DFT results

A surface Hf atom (bonded to 6 O, and to O of the adsorbate; 1.0 Å below the adsorbate-free surface's top heavy atom) beside reacted Si(OEt)4 (split into C6H15O3Si (on Hf and O) and C2H5O (on Hf)) on bare m-HfO2(001) surface (θ = 0.95 nm⁻²) was studied in r²SCAN+rVV10 (remark: the surface is metastable, as it has a lower form; other products may be lower), where its minimum bond distance r_min(Hf–O) equals 1.98 angstrom, its longest Hf-O bond distance equals 2.65 angstrom and its r(Hf_surf–O_ads) equals 2.35 angstrom.